We ran DFT-PBEsol on rutile TiO2 with 2 Y for Ti and 1 O vacancy in 8 formula units (lowest arrangement found, (101) film clamped to the lattice of MoO2, space group P1, the ideal rutile cell's axes) (remark: not checked against measurements; the film keeps a shear from its dopants' order) and found that its unit-cell dimension a is 4.680 Å, its lattice parameter b is 4.855 Å and its cell parameter along the c axis is 3.118 Å.

When NaCl-type CaO with 2 Mg substituted for Ca per 16 formula units (one quasi-random cell, stress-free, space group Fmmm, pseudocubic axes a ≤ b ≤ c) is calculated with DFT-PBEsol (remark: the same calculation in r2SCAN+rVV10 missed its lab check), the ω_soft (E ∥ a) is 199 cm^-1, the b-axis soft-mode frequency is 188 cm^-1, the ω_soft (E ∥ c) is 188 cm^-1, the soft-mode dielectric strength normalised to the sum over all polar phonons (E ∥ a) is 0.38, the proportion of the ionic dielectric response along b arising from the soft phonon is 0.13 and the fractional soft-mode contribution to ε_ion along c is 0.13.